First-principles data

Compound  Symmetry  Case  Method  Remark  Result
In3GaAl4O12  R3  -  DFT (PBEsol)  -  mean atomic volume 10.0 Å³ per atom
rhombohedral CdZnTeSe  R3m, No. 160  +3.6% shear, axes [1-100] and [0001]  DFT (PBEsol)  -  me* 0.07 m₀
orthorhombic InBN2  Pmm2, No. 25  -  r2SCAN meta-GGA  doubtful: it includes the strain energy of another functional's geometry  formation energy from the elements 0.00 eV atom⁻¹
monoclinic ScCu2InO4 (scandium copper indium oxide)  C2/m, No. 12  +1.5% strain applied along the [001] axis  r2SCAN meta-GGA  -  me* 0.54 m₀
trigonal Ga2TeSe  P3m1, No. 156  -  rev-vdW-DF2  without LO-TO splitting  maximum zone-center phonon frequency (no LO-TO splitting) 282 cm-1
tetragonal SnSrHf2O6 (tin strontium hafnium oxide)  P4/mmm, No. 123  -  revPBE  -  calculated band gap Eg 3.03 eV
rhombohedral GeZrO4  R-3m, No. 166  at the lattice parameters of HfZrO4  rSCAN  -  direction-averaged hole mass mh (harmonic mean) 1.461 m₀
rhombohedral PbCdS2 (lead cadmium sulfide)  R-3m, No. 166  -  DFT (PBEsol)  -  direction-averaged hole mass mh (harmonic mean) 0.484 m₀
orthorhombic Nb2CSi  Pmmn, No. 59  at 12 gigapascals  MS2  -  electronic DOS in a window of about ±0.2 eV centered on the Fermi energy 0.500 states/eV per atom
cubic In4SbP3  P-43m, No. 215  (001)-plane biaxial strain: +1.6%  DFT-LDA  -  mean atomic volume 27.2 Å³ per atom
α-Sr2VO4  I4/mmm  +0.75% biaxial strain in the (110) plane  optB86b-vdW  -  electronic DOS in a window of about ±0.2 eV centered on the Fermi energy 0.324 states/eV per atom; electron spin polarization in an energy window around EF 82.77 %; largest on-site spin moment 0.756 μB
monoclinic RbLiF2 (rubidium lithium fluoride)  C2/c, No. 15  +1% strain applied along the [100] axis  DFT (PBEsol)  -  ΔE vs. the undeformed cell 0.241 meV atom⁻¹; σ (uniaxial, tension positive) 0.503 GPa
tetragonal KLaSn2O6 (potassium lanthanum tin oxide)  P4/mmm, No. 123  (001)-plane biaxial strain: +2.4%  r2SCAN meta-GGA  -  strain perpendicular to the (001) plane -1.333 %
tetragonal Hf2PtNiGe2 (hafnium platinum nickel germanide)  P-4m2, No. 115  -  GW (G0W0@PBE)  -  calculated band gap Eg 0.71 eV
Al4Se3S  P3m1  -  r²SCAN+D3(BJ)  -  direction-averaged hole mass mh (harmonic mean) 0.547 m₀
monoclinic PbCdS2O6  Pm, No. 6  +1.5% (001) biaxial strain, out-of-plane dimension fixed  revPBE  -  calculated band gap Eg 2.61 eV